First-principles data

CHf₃N₂Zr (R3m) was studied in HSE06, where its electronic DOS in a window of about ±0.2 eV centered on the Fermi energy equals 0.438 states/eV per atom. Within r²SCAN, Fe₄NiPd₂Pt₂(100) (C2/m) (21.5 Å thick film) is found to have an electronic DOS in a window of about ±0.2 eV centered on the Fermi energy of 0.640 states/eV per atom, a degree of spin polarisation around E_F of -55.35 % and a maximum local spin moment of 3.309 μB. Within PBEsol, TiNi3Al4 (I4/mmm) is found to have an electronic DOS in a window of about ±0.2 eV centered on the Fermi energy of 0.656 states/eV per atom, a degree of spin polarisation around E_F of 4.88 %, a shear modulus (VRH average) of 78.26 GPa, an isotropic Young's modulus in the Voigt–Reuss–Hill (VRH) scheme of 199.4 GPa, an elastic constant C11 of 245.4 GPa and an elastic constant C12 of 73.19 GPa. Within PBEsol, WMn2Al (Fm-3m) is found to have an electronic DOS in a window of about ±0.2 eV centered on the Fermi energy of 0.797 states/eV per atom, a mean Fermi velocity ⟨v_F⟩ of 2.418 10⁵ m/s, a degree of spin polarisation around E_F of -61.37 % and a maximum local spin moment of 0.570 μB. Within PBEsol, N₂TiV₂W(100) (Imm2) (7.9 Å thick film) is found to have an electronic DOS in a window of about ±0.2 eV centered on the Fermi energy of 0.926 states/eV per atom. Within r²SCAN, CuFeSb(112̄0) (R3m) (8.1 Å thick film) is found to have an electronic DOS in a window of about ±0.2 eV centered on the Fermi energy of 0.527 states/eV per atom, a degree of spin polarisation around E_F of -17.07 % and a maximum local spin moment of 3.167 μB. The (010) surface of La6NO5 (C2/m) (16.3 Å film) was studied in HSE06, where its electronic DOS in a window of about ±0.2 eV centered on the Fermi energy equals 0.463 states/eV per atom. BFeY (P4/nmm) was studied in HSE06, where its electronic DOS in a window of about ±0.2 eV centered on the Fermi energy equals 0.471 states/eV per atom, its degree of spin polarisation around E_F equals -8.45 % and its maximum local spin moment equals 1.906 μB. Within r2SCAN+SOC, InPd₃(311) (Pm3̄m) (7.2 Å thick film) is found to have an electronic DOS in a window of about ±0.2 eV centered on the Fermi energy of 0.686 states/eV per atom. Ca₂Rh(111) (Fm3̄m) (11.8 Å thick film) was studied in HSEsol, where its electronic DOS in a window of about ±0.2 eV centered on the Fermi energy equals 0.698 states/eV per atom. Within HSE12s, AlMgY(101̄0) (P6̄2m) (12.6 Å thick film) is found to have an electronic DOS in a window of about ±0.2 eV centered on the Fermi energy of 0.605 states/eV per atom. CuInPd₂Sc₄(101̄0) (R3̄m) (5.4 Å thick film) was studied in PBEsol, where its electronic DOS in a window of about ±0.2 eV centered on the Fermi energy equals 0.833 states/eV per atom.